## tetragonal Ge2 Ir1 Ni1 Pd2 (P4/nmm)
PBEsol results
frequency of the lowest Γ-point optical mode (negative values denote imaginary frequencies): 26.54 cm^-1

## YMo4N5 (P4/mmm), neutral N vacancy (4-fold site), 30-atom cell, from the pure elements
PBE results
remark: doubtful: it includes the strain energy of another functional's geometry
ΔE_f: 2.26 eV

## rhombohedral Sb1 Sc1 Se2 Te1 (R3m)
PET-OMat-S+D3(BJ) (machine-learned potential) results
cell volume per atom: 26.2 Å^3/atom

## rhombohedral ordered Mg0.5Cd0.5Se (R3m)
r2SCAN results
a-axis lattice constant: 4.274 Å
unit-cell parameter c: 20.89 Å
ρ_calc: 4.441 g/cm3
average nearest-neighbour interatomic distance: 2.596 Å
minimum interatomic distance: 2.574 Å